DFT results

* low quartz (SiO2), F_O–Sn_Si complex, spin magnetic moments of 1 and 0 μB in charge states 0 and -1, respectively, metastable in charge state -1: HISS + one-dimensional multiphonon theory with HSE06 coupling (remark: it has rearranged away from the named sites; such values missed their lab check badly, and real capture can be far faster) direct non-radiative multiphonon capture cross-section for electrons at 300 K, defect initially in charge state 0 5.5e-22 cm²
* hydroxylated monoclinic HfO2(-111) surface with terminal and bridging OH densities of 2.3 and 2.3 nm⁻², respectively, reaction O-Co(C5H5)* + H2O → O-Co(OH)* + CpH (co-reactant's ligand exchange; following O-H* + CoCp2 → O-Co(C5H5)* + CpH; the grafted Co is bonded to two O of the surface), 1.31 nm² slab cell: RPBE//r2SCAN+rVV10 (remark: r2SCAN+rVV10 missed its lab check on barriers; a spin crossing wasn't calculated; the barrier may be largely the molecule's release from another site) forward reaction barrier from the adsorbed state 1.12 eV, ΔE_TS with reactants at infinite separation as reference 0.45 eV, reverse barrier height with respect to the products in their adsorbed state 0.69 eV, overall activation energy, largest rise from any state to a later one, with desorption included 1.12 eV